First-principles data

According to PBEsol ΔSCF on r2SCAN+rVV10 geometries, a surface Si atom (bonded to 3 Si, and to N of the adsorbate; 0.4 Å below the adsorbate-free surface's top heavy atom) beside intact adsorbed HNMe2 on bare Si(100), with buckled dimers (p(2×2)) (coverage 0.85 per nm²) has a Si 2p3/2 core-electron binding energy (CEBE) from the adsorbate-free substrate's vacuum level on a scale anchored to one measured line of 105.01 eV and a Si 2p3/2 binding energy shift relative to the substrate peak of 0.67 eV.